DFT results

HSE run on InPuVCl₆ (P-31c) finished: magnitude of the largest Pu magnetic moment within atomic spheres = 4.72 Bohr magnetons, magnitude of the largest V magnetic moment within atomic spheres = 2.50 Bohr magnetons
r²SCAN run on Sr2ZnAl2 (C2/m) finished: ε_1 at 633 nm = -3.4, ε_2 at 633 nm = 16